Simulation summary

Crystal, Case, Method, Remark, "Log10 of the backward rate constant in s⁻¹ (300 °C, per site at unit coverages)"
MoCl5* + B* → MoCl4* + BCl* on Mo(110) (23.2 B/nm² precoverage), surface cell area 1.12 nm², harmonic transition-state theory on r2SCAN+rVV10//rev-vdW-DF2, "the same calculation in rev-vdW-DF2 missed its lab check on clean surfaces' barriers; an adsorbed state may be short-lived; the barrier may be too low, as DFT didn't follow the whole path; DFT didn't follow the whole path", -14.2